DFT results

OH⁻-induced Si–Si bond breaking in water at SiH-Si underneath the dimer of the H-passivated Si9 cage mimicking Si(100), 3 extra explicit H2O, [etchant] = 1 M, associative pathway | B3LYP-D4/C-PCM (remark: this method missed its lab check) | ΔG(lower → upper point) at T = 25 °C using the barrier-determining pair from ωB97M-V: 62.3 kJ/mol
cleavage of the Ti–O bond by aqueous F⁻ in the TiF3-OTi(OH)3 cluster model of TiO2, 3 additional explicit H₂O, etchant at 1 mol L⁻¹, path starting with binding of the new group at the metal center | B3LYP-D4/C-PCM (remark: this method missed its lab check; the metal has fewer neighbors than in many solids, so may react far more easily than its film; the metal may hold too few waters; ωB97M-V's barriers on metals are below measured ones; forms with a further bridge, which can be much lower, were left out) | ΔG(lower → upper point) at T = 25 °C using the barrier-determining pair from ωB97M-V: 45.7 kJ/mol
aqueous cleavage of the Si-Si bond of SiF-Si across the dimer of a nine-atom cage cut from Si(100) and capped with H (a cluster model of silicon) by water, direct mechanism in pure water, no adduct, 3 extra explicit H2O | B3LYP-D4/C-PCM (remark: this method missed its lab check; a lower path may exist) | ΔG(lower → upper point) at T = 25 °C using the barrier-determining pair from ωB97M-V: 97.9 kJ/mol
aqueous cleavage of the Si-O bond of Si(CH3)-O at a corner of the cage Si4O6, whose other corners bear H (a cluster model of a low-k organosilicate) by water (helped by H3PO4), with 3 extra water molecules treated explicitly, 1 mol L⁻¹ etchant, direct pathway involving no adduct | B3LYP-D4/C-PCM (remark: this method missed its lab check) | ΔG(lower → upper point) at T = 25 °C using the barrier-determining pair from ωB97M-V: 64.3 kJ/mol
wet-etch step in which HF in water breaks the Si-N bond of the SiCN cluster model Si(CH3)(OH)2-NHSiH3, 3 extra explicit H2O, [etchant] = 1 M, associative pathway | B3LYP-D4/C-PCM (remark: this method missed its lab check; ωB97M-V's Si-N barriers are far below those from measured etch rates) | ΔG(lower → upper point) at T = 25 °C using the barrier-determining pair from ωB97M-V: 51.0 kJ/mol
aqueous-phase Si–Br bond breaking induced by the HF2⁻ ion in Si(SiH3)3–Br (model cluster for halogen-etched silicon), 3 extra explicit H2O, [etchant] = 1 M, associative pathway | B3LYP-D4/C-PCM (remark: this method missed its lab check; rough, as its top isn't a saddle) | ΔG(lower → upper point) at T = 25 °C using the barrier-determining pair from ωB97M-V: 51.1 kJ/mol
aqueous Si-Si bond oxidation reaction Si(SiH3)2(OH)-SiH3 + Cl2 (cluster model of silicon), microsolvated by 3 additional waters, 1 mol/L etchant, concerted oxidation | B3LYP-D4/C-PCM (remark: this method missed its lab check) | ΔG(lower → upper point) at T = 25 °C using the barrier-determining pair from ωB97M-V: 55.3 kJ/mol
H2SO4-aided reaction of SiF3-N(SiH3)2 (SiN cluster model) with liquid water to break the Si-N bond, 3 additional explicit water molecules, 1 M preassociated etchant, associative pathway | B3LYP-D4/C-PCM (remark: this method missed its lab check; ωB97M-V's Si-N barriers are far below those from measured etch rates) | ΔG(lower → upper point) at T = 25 °C using the barrier-determining pair from ωB97M-V: 38.6 kJ/mol
H3O⁺-assisted cleavage of the Ga–N bond by HF in water for the Ga(OH)2(H2O)-NHGa(OH)2(H2O) cluster model of GaN, 3 more waters included explicitly, 1 mol dm⁻³ etchant with its components already associated, metal first takes up the new ligand | B3LYP-D4/C-PCM (remark: this method missed its lab check; the metal has fewer neighbors than in many solids, so may react far more easily than its film; the metal may hold too few waters; ωB97M-V's barriers on metals are below measured ones; forms with a further bridge, which can be much lower, were left out) | ΔG(lower → upper point) at T = 25 °C using the barrier-determining pair from ωB97M-V: 76.0 kJ/mol
the aqueous oxidation of the Si-Ge bond of SiH3-GeH3 (a cluster model of SiGe) by H2O2, 3 further explicit waters, etchant at 1 mol/L, multistep oxidation | B3LYP-D4/C-PCM (remark: this method missed its lab check; ωB97M-V's barriers for Ge and SiGe are far above those from measured etch rates) | ΔG(lower → upper point) at T = 25 °C using the barrier-determining pair from ωB97M-V: 129.1 kJ/mol
the aqueous cleavage of the Si-Si bond of SiH2(OH)-SiH2BH3⁻ (a cluster model of boron-doped silicon) by OH⁻, 3 further explicit waters, etchant at 1 mol/L, associative path | B3LYP-D4/C-PCM (remark: this method missed its lab check; continuum solvation is poor at so high a charge; B3LYP-D4 and ωB97M-V disagree, so the saddle may be misplaced) | ΔG(lower → upper point) at T = 25 °C using the barrier-determining pair from ωB97M-V: 124.3 kJ/mol
cleavage of the Si–H bond in the SiGe cluster model Si(GeH3)F2–H by HF in aqueous solution, 3 extra explicit H2O, [etchant] = 1 M, associative pathway | B3LYP-D4/C-PCM (remark: this method missed its lab check) | ΔG(lower → upper point) at T = 25 °C using the barrier-determining pair from ωB97M-V: 68.0 kJ/mol
cleavage of the Si–Ge bond by aqueous F⁻ in the SiHF2-GeH3 cluster model of SiGe, 3 extra explicit H2O, [etchant] = 1 M, associative pathway | B3LYP-D4/C-PCM (remark: this method missed its lab check; ωB97M-V's barriers for Ge and SiGe are far above those from measured etch rates) | ΔG(lower → upper point) at T = 25 °C using the barrier-determining pair from ωB97M-V: 60.8 kJ/mol
reaction of the OH⁻ anion with WO2(OH)–OWO2OH (model compound for WO3) that cleaves the W–O linkage in water, 2 more waters included explicitly, 1 mol dm⁻³ etchant, proceeds by hydrolysis | B3LYP-D4/C-PCM (remark: this method missed its lab check; the metal has fewer neighbors than in many solids, so may react far more easily than its film; the metal may hold too few waters; ωB97M-V's barriers on metals are below measured ones; forms with a further bridge, which can be much lower, were left out) | ΔG(lower → upper point) at T = 25 °C using the barrier-determining pair from ωB97M-V: 29.3 kJ/mol
solution-phase Ge–H scission by H3PO4 (germanium model cluster GeH(GeH3)2–H, water as solvent), with 3 extra water molecules treated explicitly, 1 mol L⁻¹ etchant, direct pathway involving no adduct | B3LYP-D4/C-PCM (remark: this method missed its lab check; ωB97M-V's barriers for Ge and SiGe are far above those from measured etch rates) | ΔG(lower → upper point) at T = 25 °C using the barrier-determining pair from ωB97M-V: 145.3 kJ/mol
the aqueous cleavage of the Si-Ge bond of SiH(GeH3)(SiH3)-GeH3 (a cluster model of SiGe) by OH⁻, 3 further explicit waters, etchant at 1 mol/L, direct path with no adduct | B3LYP-D4/C-PCM (remark: this method missed its lab check; ωB97M-V's barriers for Ge and SiGe are far above those from measured etch rates) | ΔG(lower → upper point) at T = 25 °C using the barrier-determining pair from ωB97M-V: 79.2 kJ/mol